h-BN (space group P63/mmc), Mg on B's site, at the measured lattice, charge 0, spin 1/2, about C1 symmetry, nucleus: B with 3 N at 1.43 to 1.45 Å, 1.43 Å from the atom with the most spin | HSE06 (remark: in a test radical the isotropic part was over 25% off the all-electron value) | a_iso(¹¹B) -11.5 MHz | A_dip(¹¹B) (A∥ = A_iso + 2A_dip) 5.08 MHz